Simulation summary

With PBEsol on HSE06 geometries, we obtain for Mg on Hf's site next to interstitial Li in monoclinic HfO2 (P21/c) (charge 0, spin 1/2, about C1 symmetry, nucleus: O with 1 Li at 1.97 Å and 3 Hf at 2.08 to 2.25 Å, 2.63 Å from the atom with the most spin) (remark: this charge is never the stable one) an isotropic ¹⁷O hyperfine coupling a of -7.42 MHz, an axial ¹⁷O hyperfine coupling b (A∥ = a + 2b) of -10.6 MHz and a net spin on the atom (in its Voronoi cell) of 0.066 electrons.